DFT results

DD-r2SCAN gives an Au dopant on a Ga site in wurtzite GaN (total magnetization (μB): 2 for q = 0, 1 for q = -1) (remark: such barriers missed their lab check, and real ones can be far lower) a Marcus barrier for conduction-band electron capture by the 0 charge state of 1.18 eV and an activation barrier for capture of a hole at charge -1, Marcus model of 0.97 eV. HSE06 (partly with r2SCAN force constants) + T-matrix and Boltzmann transport predicts that a Cl dopant on a N site in zinc-blende BN (q = +2, defect density 1×10²⁰ cm⁻³, without phonon-carrier scattering) (remark: the same calculation in r2SCAN missed its lab check on dopants that give free carriers; from a small supercell, whose images affect the defect strongly) has an average mass-only phonon-defect scattering rate at 3 THz of 0.066 ns⁻¹, an average mass-only phonon-defect scattering rate at 4 THz of 0.23 ns⁻¹, an average mass-only phonon-defect scattering rate at 6 THz of 1.5 ns⁻¹, an average mass-only phonon-defect scattering rate at 8 THz of 6.6 ns⁻¹, an average mass-only phonon-defect scattering rate at 12 THz of 94 ns⁻¹ and an average mass-only phonon-defect scattering rate at 16 THz of 84 ns⁻¹. r2SCAN with HSE06 band edges predicts that an Au dopant on a Zn site in ZnInGaO4 in R3m, #160 (atoms exchanged with reservoirs of the pure elements) (remark: not checked against measurements) has a ΔH_f (E_F = E_VBM + E_g/2) of 4.45 eV and a favoured charge state with the Fermi energy at the middle of the band gap of 1 e. r2SCAN on r2SCAN+rVV10 geometries gives an F atom (bonded to Hf; one of 2 alike) of intact adsorbed HfF4 on bare Cu(111) (coverage 1.14 per nm²) a Q_Bader of F (ground state) of -0.67 e, a Bader charge on core-ionised F, counting the hole's positive charge of 0.03 e and a Bader electrons gained by the adsorbate upon core-hole creation (overestimates the charge transfer) of 0.54. r2SCAN+rVV10//rev-vdW-DF2 gives SiH3N(CH3)2* → N(CH3)2* + SiH3* on Si-terminated PtSi(011) (lattice parameters b < a < c) (remark: not checked against measurements) an energy change of the surface reaction, each species adsorbed on its own of -0.78 eV. harmonic transition-state theory on optB88-vdW//rev-vdW-DF2 gives Ru(PF3)* decomposition to Ru* + PF3* on Ru(0001) in the presence of 9.8 preadsorbed O per nm² (periodic surface cell of 1.02 square nanometres) (remark: the same calculation in rev-vdW-DF2 missed its lab check on clean surfaces' barriers; the barrier may be too high, as the path starts above the reactants' lowest state; the saddle has no imaginary mode on a rigid slab) a decadic logarithm of the forward rate coefficient in s⁻¹ at 200 °C of -1.0, a decadic logarithm of the forward rate coefficient in s⁻¹ at 300 °C of 1.3 and a decadic logarithm of the forward rate coefficient in s⁻¹ at 400 °C of 2.9. r2SCAN predicts that a Be dopant on a C site in 4H-SiC (C k-site, spin moment 2 μB at q = +2, 3 μB at q = +1, not the ground-state structure at q = +2 but a metastable one) (remark: it has rearranged away from the named sites; one charge is never the lowest (negative U); such values missed their lab check) has a reorganisation energy λ for q = +2, starting at the q = +1 equilibrium geometry of 0.80 eV and a reorganisation energy λ for q = +1, starting at the q = +2 equilibrium geometry of 1.15 eV. r2SCAN gives Se substituting for W at the unstable stacking fault for 1/2[1-11] slip on (110) in W in Im-3m, #229 (remark: not checked against measurements) a segregation energy at the site closest to the fault plane (negative = bound) of -1.349 eV and a Δγ per 1% of sites (dilute random solution estimate) of -64.0 mJ/m². transition-state theory on rev-vdW-DF2//r2SCAN+rVV10 predicts that the reaction SiH3CH3(g) → SiH2CH3* + H* (dissociative adsorption) at the two atoms of one dimer (bare Si and bare Si) on clean Si0.75Ge0.25(001)-(2×1) with a_in-plane = a_Si (ε = −1.0%) (2.36 nm² simulation cell) (remark: r2SCAN+rVV10 missed its lab check on barriers; one random arrangement of the alloy) has a log k (base 10, s⁻¹) referenced to the adsorbed state, T = 800 °C of 10.4 and a log k (base 10, s⁻¹) referenced to the adsorbed state, T = 1000 °C of 10.7. r2SCAN predicts that an O atom (bonded to 1 Ga and 2 Zn; 3.99 Å from the defect) at interstitial H (charge +1; as a hydroxyl; nearest metals Ga at 2.3 Å, Ga at 2.5 Å, Zn at 2.6 Å, In at 2.7 Å and Zn at 3.2 Å) in In-Ga-Zn oxide (amorphous, 2:2:1 metal atomic ratio) (remark: not checked against measurements; a learned potential made the glass; without the cell's charged background, about 0.2 eV higher per unit of positive charge; with the core hole its sign may differ) has an initial-state ΔBE(O 1s) vs. the O mean in the defect-free film of 0.19 eV and a ΔE_B(O 1s, initial state) with respect to the same site in the defect-free cell of 0.06 eV. r2SCAN+rVV10//rev-vdW-DF2 predicts that the reaction WO2F2* → WOF2* + O* on Si-terminated tetragonal WSi2(112) (remark: the same calculation in rev-vdW-DF2 missed its lab check) has a forward activation barrier from the adsorbed reactant of 1.32 eV and a TS energy vs. gas-phase reactant of -2.15 eV. r2SCAN+rVV10 with HSE06 band edges gives a Ti dopant on a Ge site in cristobalite-like GeSe2 in I-42d, #122 (remark: a charge may not be stable; this method missed its lab check on levels) a ZPL energy for hole capture by the -1 charge state of 1.67 eV, an E_rel (h⁺ capture at q = -1) of 0.14 eV and an emission bandwidth at room temperature for hole capture by a center of charge -1 of 0.20 eV.